Simulation summary

Calculations on ordered Ba0.75Sr0.25F2 [#221] with LDA yield an aggregate shear-wave velocity VS of 2.445 km s⁻¹ and an elastic Debye temperature θD of 313.4 K. With SevenNet-l3i5 (machine-learned potential), we obtain for Gd2LuScO6 [#14] an aggregate shear-wave velocity VS of 2.969 km s⁻¹ and an elastic Debye temperature θD of 416.4 K. With SevenNet-0+D3(BJ) (machine-learned potential), we obtain for ordered K0.75Rb0.25NaTe [#215] an aggregate shear-wave velocity VS of 1.043 km s⁻¹ and an elastic Debye temperature θD of 103.9 K. Calculations on Ni2Pd2Pt2Si3 [#38] with SevenNet-l3i5 (machine-learned potential) (remark: doubtful: it relaxed to a cell whose proportions differ from the given one's by over 8%) yield an aggregate shear-wave velocity VS of 1.889 km s⁻¹ and an elastic Debye temperature θD of 265.1 K. With MACE-MPA-0 (machine-learned potential), we obtain for In4ScAlN6 [#8] an aggregate shear-wave velocity VS of 3.053 km s⁻¹ and an elastic Debye temperature θD of 413.8 K. With MACE-MPA-0 (machine-learned potential), we obtain for Hf4TiSnSi2O16 [#115] an aggregate shear-wave velocity VS of 3.055 km s⁻¹ and an elastic Debye temperature θD of 447.2 K. Calculations on Si3GeAs4O2 [P1] with MACE-MPA-0 (machine-learned potential) yield an aggregate shear-wave velocity VS of 2.557 km s⁻¹ and an elastic Debye temperature θD of 301.9 K. With GGA-PBEsol, we obtain for ordered Al0.5Ga0.5P0.5As0.5 [#6] an aggregate shear-wave velocity VS of 3.389 km s⁻¹ and an elastic Debye temperature θD of 403.3 K. With MACE-MPA-0 (machine-learned potential), we obtain for Sc4Pd3PtSb4 [P-43m] an aggregate shear-wave velocity VS of 2.281 km s⁻¹ and an elastic Debye temperature θD of 273.5 K. Calculations on K5NaMnCl8 [#71] with PET-OMat-S (machine-learned potential) yield an aggregate shear-wave velocity VS of 2.122 km s⁻¹ and an elastic Debye temperature θD of 222.6 K. Calculations on TiAl3O6 [#146] with MACE-MPA-0 (machine-learned potential) yield an aggregate shear-wave velocity VS of 5.218 km s⁻¹ and an elastic Debye temperature θD of 826.9 K. Calculations on Fe3Ru [#221] with PET-OMat-S (machine-learned potential) yield an aggregate shear-wave velocity VS of 3.287 km s⁻¹ and an elastic Debye temperature θD of 478.0 K. With MEAM (force field), we obtain for MnFe2Co2Ni7 [P2/m] an aggregate shear-wave velocity VS of 3.135 km s⁻¹ and an elastic Debye temperature θD of 465.6 K. With PET-OMat-S (machine-learned potential), we obtain for Ru2Rh4CoPtAl8 [#107] an aggregate shear-wave velocity VS of 3.447 km s⁻¹ and an elastic Debye temperature θD of 480.6 K. With SevenNet-l3i5 (machine-learned potential), we obtain for Au6SbAsS6 [#146] an aggregate shear-wave velocity VS of 1.001 km s⁻¹ and an elastic Debye temperature θD of 116.2 K. With PET-OMAD-S (machine-learned potential), we obtain for Ti4PdPt3Sn3Si [R3m] an aggregate shear-wave velocity VS of 2.473 km s⁻¹ and an elastic Debye temperature θD of 311.0 K. With PET-MAD-S 1.6 (machine-learned potential), we obtain for Hg2ZnTe2S [Cm] an aggregate shear-wave velocity VS of 1.554 km s⁻¹ and an elastic Debye temperature θD of 167.8 K. Calculations on ordered Y2In2Al0.5Ga0.5N5 [#10] with SevenNet-0+D3(BJ) (machine-learned potential) yield an aggregate shear-wave velocity VS of 3.005 km s⁻¹ and an elastic Debye temperature θD of 431.2 K. With MACE-MPA-0 (machine-learned potential), we obtain for ordered In0.5Ga1.5BP3 [#5] an aggregate shear-wave velocity VS of 3.196 km s⁻¹ and an elastic Debye temperature θD of 403.8 K. With GFN1-xTB (tight binding), we obtain for Al4P2NAs [#6] an aggregate shear-wave velocity VS of 3.346 km s⁻¹ and an elastic Debye temperature θD of 416.1 K. Calculations on Sc2In4O9 [#8] with SevenNet-0 (machine-learned potential) yield an aggregate shear-wave velocity VS of 2.580 km s⁻¹ and an elastic Debye temperature θD of 375.0 K. Calculations on ordered In0.5Ga0.5P0.5As0.5 [#6] with PET-OMAD-S (machine-learned potential) yield an aggregate shear-wave velocity VS of 2.546 km s⁻¹ and an elastic Debye temperature θD of 293.0 K. With PET-OMAD-S (machine-learned potential), we obtain for ordered Mg0.5Cd0.5Se0.5S0.5 [#8] an aggregate shear-wave velocity VS of 1.929 km s⁻¹ and an elastic Debye temperature θD of 220.3 K. Calculations on In8P3NAs4 [R3m] with PET-OMAD-S (machine-learned potential) yield an aggregate shear-wave velocity VS of 2.235 km s⁻¹ and an elastic Debye temperature θD of 253.2 K.